a shorted capacitor of polar (Pca21) Hf0.5Zr0.5O2 (111) between Ru(0001) electrodes, 6 cation planes thick, ordered alloy, hcp Ru strained to fit the film, abrupt single-domain model, polarization counted from cubic fluorite, with Al in place of all the outermost cations and 1/2 O removed for each outermost cation at its top interface, polarized toward the top interface by r²SCAN+rVV10 (remark: not checked against measurements) → out-of-plane electric field in the film (negative if it opposes the polarization) 0.1 MV/cm
a shorted capacitor of polar (Pca21) Hf0.5Zr0.5O2 (001) between Ir(111) electrodes, 8 cation planes thick, ordered alloy, fcc Ir strained to fit the film, abrupt single-domain model, polarization counted from cubic fluorite by TASK on r²SCAN+rVV10 geometries (remark: not checked against measurements; the electrode is strained by up to 6.7%) → out-of-plane electric field in the film (negative if it opposes the polarization) 0.8 MV/cm
metal-ferroelectric-metal stack of (001)-oriented P4mm KNbO3 and Ag(001) electrodes at zero bias, 17 cation planes thick, ending in NbO2, fcc Ag strained to fit the film, abrupt single-domain model, polarity named as it started by r²SCAN+rVV10 (remark: not checked against measurements; the film lost most of its polarization as it relaxed; sensitive to the k-mesh; carriers spilled into the film in r2SCAN+rVV10, so barriers and fields reflect a pinned band edge, not the interface; rough, as the potential in the film isn't linear) → out-of-plane electric field in the film (negative if it opposes the polarization) 0.1 MV/cm
shorted FeCAP made of (001)-oriented Pca21 Hf0.5Zr0.5O2 and (111)-oriented, nitrogen-terminated NbN electrodes, 8-cation-layer ordered-alloy film, NaCl-type NbN coherently strained to it, single domain, atomically abrupt interfaces, cubic fluorite as the polarization reference by PBEsol on r²SCAN+rVV10 geometries (remark: not checked against measurements; an electrode reconstructed) → out-of-plane electric field in the film (negative if it opposes the polarization) 7.3 MV/cm
zero-bias junction of w-Ga0.67Sc0.33N(0001) with Ta-terminated TaN(111) on both sides, single-domain film of 8 cation layers, zigzag-chain ordering of the minority cation, NaCl-type TaN coherently strained to the film by LDA on r²SCAN+rVV10 geometries (remark: not checked against measurements; the electrode is strained by up to 6.5%; an interface reacted) → out-of-plane electric field in the film (negative if it opposes the polarization) -3.8 MV/cm
short-circuited metal-ferroelectric-metal capacitor of P4mm KNbO3(001) with RuO2-terminated SrRuO3(001) as the metal, single-domain KO-terminated slab, 17 cation layers thick, cubic perovskite SrRuO3 constrained to the slab's in-plane lattice, abrupt contacts by PBEsol on r²SCAN+rVV10 geometries (remark: not checked against measurements; sensitive to spin; a band edge may be pinned at the Fermi level) → out-of-plane electric field in the film (negative if it opposes the polarization) -2.6 MV/cm
short-circuited Mo(110)/Hf0.5Zr0.5O2(001)/Mo(110) capacitor with a polar Pca2_1 film, 8 cation planes thick, ordered alloy, bcc Mo strained to fit the film, single domain, polarization counted from cubic fluorite, with Si in place of all the outermost cations at its top interface, polarized away from the top interface by PBEsol on r²SCAN+rVV10 geometries (remark: not checked against measurements) → out-of-plane electric field in the film (negative if it opposes the polarization) -0.2 MV/cm
zero-bias junction of w-AlN(0001) with Ta-terminated TaC(111) on both sides, 8 cation monolayers, single-domain state, abrupt contacts to rs-TaC strained onto the film by PBEsol in Quantum ESPRESSO on r²SCAN+rVV10 geometries (remark: not checked against measurements) → out-of-plane electric field in the film (negative if it opposes the polarization) -4.5 MV/cm
short-circuited Al(111)/wurtzite GaN(0001)/Al(111) capacitor, 8 cation planes thick, fcc Al strained to fit the film, single domain by RPBE on r²SCAN+rVV10 geometries (remark: not checked against measurements; an electrode reconstructed; an interface reacted; sensitive to the k-mesh) → out-of-plane electric field in the film (negative if it opposes the polarization) 0.9 MV/cm
Pca2_1 ZrO2(111) ferroelectric capacitor with Rh(111) electrodes under short-circuit boundary conditions, single-domain film of 6 cation layers, sharp interfaces, fcc Rh electrodes strained to the film lattice, P relative to cubic fluorite by RPBE on r²SCAN+rVV10 geometries (remark: not checked against measurements) → out-of-plane electric field in the film (negative if it opposes the polarization) 0.7 MV/cm
(0001)-oriented wurtzite-type AlN between Zr(0001) electrodes at zero bias, 8 cation planes thick, hcp Zr strained to fit the film, single domain by PBEsol on r²SCAN+rVV10 geometries (remark: not checked against measurements; an electrode reconstructed; an interface reacted) → out-of-plane electric field in the film (negative if it opposes the polarization) 2.6 MV/cm
a shorted capacitor of tetragonal (P4mm) BaTiO3 (001) between RuO2-ended SrRuO3(001) electrodes, 17 cation planes thick, ending in BaO, cubic perovskite SrRuO3 strained to fit the film, abrupt single-domain model, with Ca in place of all the outermost cations at its top interface, polarized toward the top interface by TASK on r²SCAN+rVV10 geometries (remark: not checked against measurements; sensitive to spin) → out-of-plane electric field in the film (negative if it opposes the polarization) -2.6 MV/cm
short-circuited metal-ferroelectric-metal capacitor of P4mm PbZr0.5Ti0.5O3(001) with MoO2-terminated SrMoO3(001) as the metal, 17 cation planes thick, ending in PbO, ordered alloy, cubic perovskite SrMoO3 strained to fit the film, abrupt single-domain model by TASK on r²SCAN+rVV10 geometries (remark: not checked against measurements; sensitive to spin; carriers spilled into the film in r2SCAN+rVV10, so barriers and fields reflect a pinned band edge, not the interface) → out-of-plane electric field in the film (negative if it opposes the polarization) -4.5 MV/cm
short-circuited Pt(111)/wurtzite Al0.67Sc0.33N(0001)/Pt(111) capacitor, 8 cation planes thick, ordered alloy with zigzag chains of the rarer cation, fcc Pt strained to fit the film, abrupt single-domain model, with Al in place of all the outermost cations at its top interface, polarized away from the top interface by RPBE on r²SCAN+rVV10 geometries (remark: not checked against measurements) → out-of-plane electric field in the film (negative if it opposes the polarization) 1.2 MV/cm
a shorted capacitor of tetragonal (P4mm) BaTiO3 (001) between Cr(001) electrodes, 16 cation planes thick, ending in TiO2 below and BaO above, bcc Cr strained to fit the film, single domain, polarized away from the top interface by r²SCAN+rVV10 (remark: not checked against measurements; an interface reacted; carriers spilled into the film in r2SCAN+rVV10, so barriers and fields reflect a pinned band edge, not the interface) → out-of-plane electric field in the film (negative if it opposes the polarization) 1.5 MV/cm
Pca2_1 Hf0.5Zr0.5O2(001) ferroelectric capacitor with Ni(001) electrodes under short-circuit boundary conditions, 8 cation layers thick, ordered alloy, fcc Ni strained to match the film, abrupt interfaces, single domain, polarization relative to cubic fluorite by RPBE on r²SCAN+rVV10 geometries (remark: not checked against measurements) → out-of-plane electric field in the film (negative if it opposes the polarization) 1.0 MV/cm
a shorted capacitor of tetragonal (P4mm) BaTiO3 (001) between Pd(001) electrodes, 16 cation planes thick, ending in TiO2 below and BaO above, fcc Pd strained to fit the film, abrupt single-domain model, polarized toward the top interface, reached by spontaneous reversal from the opposite polarity by RPBE on r²SCAN+rVV10 geometries (remark: not checked against measurements) → out-of-plane electric field in the film (negative if it opposes the polarization) 0.5 MV/cm
shorted FeCAP made of (001)-oriented Pca21 ZrO2 and (0001)-oriented, tungsten-terminated WN electrodes, 8 cation layers thick, NiAs-type WN strained to match the film, abrupt interfaces, single domain, polarization referenced to cubic fluorite by self-consistent HSE06 on r²SCAN+rVV10 geometries (remark: not checked against measurements; the electrode is strained by up to 6.8%; a hybrid is unreliable in the metal) → out-of-plane electric field in the film (negative if it opposes the polarization) 0.0 MV/cm
shorted capacitor of wurtzite Al0.67Sc0.33N (0001) on Ti-ended TiN(111) and under Al(111), 8 cation planes thick, ordered alloy with zigzag chains of the rarer cation, rock-salt TiN and fcc Al strained to fit the film, abrupt single-domain model, polarized away from the top interface by RPBE on r²SCAN+rVV10 geometries (remark: not checked against measurements; the bottom electrode is strained by up to 5.6%; an electrode reconstructed) → out-of-plane electric field in the film (negative if it opposes the polarization) 3.6 MV/cm
short-circuited Ta(110)/wurtzite AlN(0001)/Ta(110) capacitor, tFE = 8 cation layers, Ta (bcc) strained to the FE, abrupt interfaces, single domain by r²SCAN+rVV10 (remark: not checked against measurements) → out-of-plane electric field in the film (negative if it opposes the polarization) 3.8 MV/cm
short-circuited W(111)/wurtzite AlN(0001)/W(111) capacitor, tFE = 8 cation layers, W (bcc) strained to the FE, abrupt interfaces, single domain by TASK on r²SCAN+rVV10 geometries (remark: not checked against measurements) → out-of-plane electric field in the film (negative if it opposes the polarization) -1.7 MV/cm
metal-ferroelectric-metal stack of (001)-oriented P4mm BaTiO3 and Pt(001) electrodes at zero bias, 13 cation planes thick, ending in TiO2, fcc Pt strained to fit the film, abrupt single-domain model by PBEsol on r²SCAN+rVV10 geometries (remark: not checked against measurements; carriers spilled into the film in r2SCAN+rVV10, so barriers and fields reflect a pinned band edge, not the interface) → out-of-plane electric field in the film (negative if it opposes the polarization) -2.0 MV/cm
a shorted capacitor of wurtzite GaN (0001) between Ti-ended TiC(111) electrodes, 8 cation planes thick, rock-salt TiC strained to fit the film, abrupt single-domain model by LDA on r²SCAN+rVV10 geometries (remark: not checked against measurements; a band edge is near the Fermi level in r2SCAN+rVV10, so carriers may spill into the film) → out-of-plane electric field in the film (negative if it opposes the polarization) 4.4 MV/cm
short-circuited Pt(110)/Hf0.5Zr0.5O2(001)/Pt(110) capacitor with a polar Pca2_1 film, 8 cation layers thick, ordered alloy, fcc Pt strained to match the film, abrupt interfaces, single domain, polarization relative to cubic fluorite by RPBE on r²SCAN+rVV10 geometries (remark: not checked against measurements; the electrode is strained by up to 5.7%; an electrode reconstructed) → out-of-plane electric field in the film (negative if it opposes the polarization) 2.7 MV/cm
short-circuited Mo(110)/wurtzite Al0.67Sc0.33N(0001)/Mo(110) capacitor, 8 cation planes thick, ordered alloy with zigzag chains of the rarer cation, bcc Mo strained to fit the film, abrupt single-domain model, with 2/3 N added for each outermost cation at its top interface, polarized away from the top interface by PBEsol on r²SCAN+rVV10 geometries (remark: not checked against measurements; an electrode reconstructed) → out-of-plane electric field in the film (negative if it opposes the polarization) -2.1 MV/cm
shorted FeCAP made of (001)-oriented Pca21 Hf0.5Zr0.5O2 and (0001)-oriented, molybdenum-terminated MoN electrodes, thickness = 8 cation planes, ordered alloy configuration, misfit strain applied to the NiAs-type MoN electrodes, abrupt interfaces and a single domain assumed, polarization w.r.t. nonpolar cubic fluorite by r²SCAN+rVV10 (remark: not checked against measurements; the electrode is strained by up to 8.1%) → out-of-plane electric field in the film (negative if it opposes the polarization) 4.2 MV/cm
a shorted capacitor of tetragonal (P4mm) PbTiO3 (001) between SrO-ended SrVO3(001) electrodes, 17 cation planes thick, ending in TiO2, cubic perovskite SrVO3 strained to fit the film, abrupt single-domain model by PBEsol on r²SCAN+rVV10 geometries (remark: not checked against measurements; sensitive to spin; carriers spilled into the film in r2SCAN+rVV10, so barriers and fields reflect a pinned band edge, not the interface) → out-of-plane electric field in the film (negative if it opposes the polarization) -3.6 MV/cm
metal-ferroelectric-metal stack of (001)-oriented P4mm PbTiO3 and Pd(001) electrodes at zero bias, 17 cation planes thick, ending in TiO2, fcc Pd strained to fit the film, abrupt single-domain model by PBEsol on r²SCAN+rVV10 geometries (remark: not checked against measurements; carriers spilled into the film in r2SCAN+rVV10, so barriers and fields reflect a pinned band edge, not the interface) → out-of-plane electric field in the film (negative if it opposes the polarization) -3.1 MV/cm
zero-bias junction of w-GaN(0001) with N-terminated NbN(111) on both sides, 8 cation monolayers, single-domain state, abrupt contacts to rs-NbN strained onto the film by LDA on r²SCAN+rVV10 geometries (remark: not checked against measurements) → out-of-plane electric field in the film (negative if it opposes the polarization) -2.0 MV/cm
short-circuited Co(0001)/Hf0.5Zr0.5O2(111)/Co(0001) capacitor with a polar Pca2_1 film, single-domain ordered-alloy slab with 6 cation planes, hexagonal close-packed cobalt strained to match it, abrupt contacts, P = 0 for cubic fluorite by r²SCAN+rVV10 (remark: not checked against measurements) → out-of-plane electric field in the film (negative if it opposes the polarization) -0.1 MV/cm
shorted FeCAP made of (001)-oriented Pca21 Hf0.5Zr0.5O2 and (111)-oriented, titanium-terminated TiN electrodes, 8 cation planes thick, ordered alloy, rock-salt TiN strained to fit the film, abrupt single-domain model, polarization counted from cubic fluorite, with 1 O added for each outermost cation at its top interface, polarized away from the top interface by LDA on r²SCAN+rVV10 geometries (remark: not checked against measurements; the film became distorted at an interface) → out-of-plane electric field in the film (negative if it opposes the polarization) -5.2 MV/cm
a shorted capacitor of polar (Pca21) HfO2 (001) between CoAl(110) electrodes, 8 cation planes thick, CsCl-type CoAl strained to fit the film, abrupt single-domain model, polarization counted from cubic fluorite by r²SCAN+rVV10 (remark: not checked against measurements; the electrode is strained by up to 7.3%) → out-of-plane electric field in the film (negative if it opposes the polarization) 5.4 MV/cm